{"formula": "Ru in place of one Al atom in the top plane of the Al/Sc-terminated Al3Sc(111) surface", "case": "Ru relaxes off the site", "xc": "rev-vdW-DF2", "height of Ru above the clean surface's top atoms [Å]": -1.08, "displacement of Ru from the lattice site [Å]": 2.03, "distance from Ru to the nearest Al [Å]": 2.41, "Bader charge of Ru [e]": -2.95, "largest displacement of a host atom [Å]": 0.54}
{"formula": "Pt", "sg": "Fm-3m, cubic", "case": "isolated [111] nanowire with a diameter of 0.73 nm, made, 19 atoms per repeat", "xc": "RPBE on rescaled PBEsol geometries", "remark": "this method missed its lab check on elements' work functions", "work function [eV]": 4.92}
{"formula": "the reactant complex of the gas-phase oxidative addition Ru(dmbd)(CO)2 + NH3 → RuH(dmbd)(NH2)(CO)2", "case": "singlet; dmbd: 2,3-dimethylbutadiene", "xc": "PW6B95-D3(BJ)//ωB97X-D3(BJ)", "remark": "not checked against measurements", "enthalpy at 298 K relative to the separated reactants [kJ/mol]": -92.2}
{"formula": "amorphous In-Ga-Zn oxide (In:Ga:Zn = 2:2:1)", "case": "O atom (bonded to 3 In and 1 Ga; 2.56 Å from the defect) at interstitial H (charge -1; as a hydroxyl; nearest metals Ga at 2.4 Å, In at 2.6 Å, In at 2.6 Å, In at 2.6 Å and In at 2.9 Å)", "xc": "HSE06 on r2SCAN geometries", "remark": "such values missed their lab check; a learned potential made the glass; it may ionize in a larger cell; metals trap two of the electrons, and in HSE06 such forms are almost never as stable as charge +1", "quadrupole coupling C_Q of ¹⁷O [MHz]": 3.44}
{"formula": "wurtzite polymorph of AlN", "case": "(0001) film at -2% biaxial strain", "xc": "GGA-PBEsol", "remark": "not checked against measurements", "longitudinal sound speed along c at open circuit [km/s]": 11.33}
{"formula": "bare (110) face of RuAl", "case": "F atom (bonded to Al and Ru of the surface; one of 2 alike) of reacted SF6 (split into F3S (on Ru), 2 × F (on Al and Ru) and F (on Al)), coverage 1.00 per nm²", "xc": "r2SCAN+rVV10", "remark": "other products may be lower", "bond length F-Al (to the surface) [Å]": 1.75, "bond length F-Ru (to the surface) [Å]": 2.30, "height above the adsorbate-free surface's top heavy atom [Å]": 1.5}
{"formula": "reaction Mo(CH2CHCH2)Cp(CO)2* → Mo(CH2CHCH)Cp(CO)2* + H* on Mo(110) precovered with 1.1 (Cp) per nm²", "case": "1.75 nm² cell", "xc": "RPBE//rev-vdW-DF2", "energy of the transition state relative to the gas-phase reactant [eV]": -1.51, "energy of the transition state less that on the clean surface, both relative to the gas [eV]": -0.04}
{"formula": "V_O + 1H defect complex in a-InGaZnO4 (270 K/ps quench)", "case": "mean over 4 sites with 2 In + 1 Ga around the site", "xc": "HSE", "remark": "a learned potential made the glass; not checked against measurements; the RPA puts such levels lower in energy; leaves out sites that trap nothing; some of its traps are shallow in r2SCAN, and may ionise in a larger cell", "transition level below conduction band (+1/-1) [eV]": -0.45, "transition level below conduction band (+1/-1, after any downhill hop at each charge) [eV]": -0.53}
{"formula": "near-interface Si dangling bond with two C and one N back-bonds at nitrided SiO2 on 4H-SiC(11-20)", "case": "0.6 Å into the 4H-SiC from interface 2, total charge 0, reaction: Si• + H2O → Si-OH + H", "xc": "LC-ωPBE", "remark": "one path at one site in one model; the bonds that change differ from those named; an end point may not be fully relaxed; not checked against measurements", "energy of the transition state relative to the neutral dangling bond alone and H2O in the gas [eV]": 1.08, "energy of the final state relative to the neutral dangling bond alone and H2O in the gas [eV]": 0.06}
{"formula": "gas-phase reaction Ir(acac)(chd) → Ir(acac) + chd", "case": "acac: acetylacetonato, chd: 1,3-cyclohexadiene", "xc": "a collision-limit estimate on CCSD(T)//PBE0-D3(BJ)", "remark": "not checked against measurements", "log10 of an upper bound on the high-pressure rate constant in s⁻¹ (200 °C)": -25.9, "log10 of an upper bound on the high-pressure rate constant in s⁻¹ (300 °C)": -17.9, "log10 of an upper bound on the high-pressure rate constant in s⁻¹ (400 °C)": -12.3}
{"formula": "uncovered (0001) face of ruthenium", "case": "intact adsorbed HfCp(NMe2)3, coverage 0.99 per nm²", "xc": "r2SCAN on r2SCAN+rVV10 geometries", "work function with the adsorbate [eV]": 3.04}
{"formula": "the aqueous equilibrium [Ga(H2O)6]³⁺ + C2H3N3 ⇌ [Ga(C2H3N3)(H2O)5]³⁺ + H2O", "case": "ligand, in any protonation state: 1,2,3-triazole", "xc": "ωB97M-V/SMD//B3LYP-D4 with 12 explicit outer waters", "remark": "this method missed its lab check; the method's mean absolute error on like measurements is 1.8 log units", "log10 of the binding constant at 25 °C": -0.9, "standard Gibbs energy of reaction at 25 °C [kJ/mol]": 5.4}